Simulation summary

- C3H6N8 [P-1, No. 2], +1% biaxial strain in the (001) plane: r²SCAN+D3(BJ) distance from carbon to the furthest atom in its first coordination sphere 1.388 Å, (001) out-of-plane strain -0.464 %